Sr2CoNbO6 [Fm-3m]; HSE06; calculated maximum gap around the Fermi energy 3.814 eV; calculated energy of the lowest unoccupied state relative to the highest occupied state 3.814 eV
tetragonal PbTiO3 [P4mm], Rh substituting for Pb, 1 in 8; PBEsol+SOC; calculated maximum gap around the Fermi energy 1.343 eV; calculated energy of the lowest unoccupied state relative to the highest occupied state 0.000 eV
Ag$_{2}$HgBr$_{4}$ [I$\bar{4}$2m], chlorine dopant on a bromine site, 1 of 20 replaced; LDA; calculated maximum gap around the Fermi energy 1.098 eV; calculated energy of the lowest unoccupied state relative to the highest occupied state 1.098 eV
Y$_{6}$TaNbO$_{14}$ [C2/m], neutral vacant oxygen site (site 2 of 5), 44-atom host supercell; GGA-PBEsol; calculated maximum gap around the Fermi energy 2.149 eV; calculated energy of the lowest unoccupied state relative to the highest occupied state 0.978 eV